First-principles data

## Hf1 O2 in Pca21, No. 29, Sr–C defect pair (Sr_{Hf}–C_{O}), lowest formation energy configuration for each q
r²SCAN results
remark: not checked against measurements
V_rel (q = +1, E_F = VBM): 15.8 Å3
V_rel (q = +1, E_F = CBM): 17.5 Å3

## hexagonal GaN, H–Li defect pair (H_{i}–Li_{Ga}), lowest formation energy configuration for each q
HSEsol results
remark: not checked against measurements
V_rel (q = -1, E_F = VBM): 3.6 Å3
V_rel (q = -1, E_F = CBM): -2.3 Å3
formation energy shift per percent of tensile biaxial (001) strain, q = -1, at E_F = E_V: -39 meV/%
dE^f/dε under [100] uniaxial tension, charge state -1, E_F = E_V: -13 meV/%